Simulation summary

Formula, System, Method, Remark, Pd 3d5/2 core-level binding energy relative to EF (calibrated against one experimental peak) [eV], Pd 3d5/2 CLS relative to the substrate component [eV]
Pd(111) (clean surface), "surface Pd atom (bonded to 9 Pd, and to Cl of the adsorbate; level with the adsorbate-free surface's top heavy atom; one of 6 alike) beside reacted Si2Cl6 (split into Cl3Si (on Pd), 2 × Cl (on Pd) and ClSi (on Pd)), adsorbate coverage of 0.95 per nm²", RPBE ΔSCF on r2SCAN+rVV10 geometries, "its lab check passed, but had no case like this; other products may be lower", 334.98, -0.11